Calculated properties

Compound & Space group & Case & Theory & Remark & Result \\
\hline
Pca21 La:ZrO$_2$ (6.25% La on the cation sublattice, 1.56% compensating V_O on the O sublattice, dopants filling adjacent (001) cation planes in sequence) & - & stress-free Zr$_{30}$La$_2$O$_{63}$ supercell, uniform polarization switching through the Pbcm phase, oxygen passing through the cation planes & DFT (PBEsol) & the same calculation in r2SCAN+rVV10 missed its lab check; real films switch at far lower fields & E$_c$,int from the path's maximum slope, forward direction 13.4 MV/cm; ideal coercive field from the steepest point of the switching energy profile, backward 14.1 MV/cm \\
4H-SiC(11$\bar{2}$0) with H on all other sites & - & reaction B(CH3)3(g) → B(CH3)2* + CH3* (dissociative adsorption; B(CH3)2 goes to the C atom and CH3 to the Si atom) at two bonded surface atoms (bare Si and bare C), A = 1.07 nm² per surface cell & r²SCAN+rVV10 & - & length of the newly formed B-C bond in the product 1.62 Å; length of the newly formed C-Si bond in the product 1.90 Å \\
bixbyite In$_2$O$_3$ & Ia$\bar{3}$ & defect pair of a substitutional gallium impurity at the indium site and a native oxygen interstitial, charge 0, on the In site with 6 O at 2.13 to 2.23 Å, atom: In with 7 O at 2.15 to 2.27 Å, 2.3 Å from the defect & PBEsol ΔSCF on r²SCAN geometries & such values missed their lab check, which had only other elements & indium 3d core-electron binding energy minus its value at the same site in the defect-free lattice 0.00 eV; In 3d core-level shift with respect to the site-averaged pristine bulk value 0.02 eV \\
Si$_2$H$_6$ adsorbed on the bare (111) facet of Ni & - & coverage 1.20 per nm², reacted: split into Si2H5 (on Ni) and H (on Ni), 1 Si-H bond opened & r²SCAN+rVV10 & this method missed its lab check; other products may be lower & reactive adsorption energy from the gas (negative if exothermic) -4.05 eV \\